Computed values

r2SCAN meta-GGA predicts that the (110) facet of tetragonal Ni₅Cu (P4/mmm) (6.9 Å thick layer) has a surface formation energy of 2.44 J/m^2. HSE06 hybrid DFT gives the (010) facet of monoclinic V₆Mo₂Mn (C2/m) (8.5 Å thick layer) (remark: doubtful: it includes the strain energy of another functional's geometry) a surface formation energy of 2.90 J/m^2. DFT-LDA predicts that the (100) surface of CaY2Zn2 (P4/mbm) (12.3 Å film) (remark: doubtful: it includes the strain energy of another functional's geometry) has a surface formation energy of 0.99 J/m^2. DFT (PBEsol) predicts that the (100) facet of tetragonal sodium tetrathiotantalate (Na₃TaS₄) (I4̄2m) (6.2 Å thick layer) has a surface formation energy of 0.17 J/m^2. SevenNet-0 (machine-learned potential) gives the (100) facet of orthorhombic Mg₅In (Amm2) (4.8 Å thick layer) a surface formation energy of 0.60 J/m^2. HSE06 hybrid DFT predicts that the (001) facet of tetragonal Nb₂Ru (I4/mmm) (14.4 Å thick layer) (remark: doubtful: it includes the strain energy of another functional's geometry) has a surface formation energy of 3.65 J/m^2. DFT (PBEsol) predicts that the (100) facet of tetragonal HfNbAu (P4/nmm) (3.4 Å thick layer) has a surface formation energy of 2.20 J/m^2. PET-OMAD-S (machine-learned potential) predicts that the (112̄0) facet of trigonal Mg₂CdZnSe₄ (P3m1) (6.3 Å thick layer) has a surface formation energy of 0.39 J/m^2.